Simulation summary

Q: What does PBEsol on HSE06 geometries give for S on As's site next to interstitial H in zinc-blende GaAs [F-43m] (charge +1, spin 1/2, about C3v symmetry, nucleus: As with 4 Ga at 2.44 to 2.45 Å, 8.52 Å from the atom with the most spin, mean of 3 alike) (remark: this charge is never the stable one; rough, as it's sensitive to the k-mesh)?
A: The quadrupole coupling eQVzz/h of ⁷⁵As is -5.14 MHz.

Q: What does DD-PBE0 on HSE06 geometries give for the complex formed by As at the N position and Mn at the Ga position in wurtzite gallium nitride [P63mc, No. 186] (charge +2, spin 1, about C3v symmetry, nucleus: As with 1 Mn at 2.23 Å and 3 Ga at 2.32 Å, part of the defect, 2.23 Å from the atom with the most spin)?
A: The quadrupole coupling eQVzz/h of ⁷⁵As is 151 MHz and the net spin on the atom (in its Voronoi cell) is -0.115 electrons.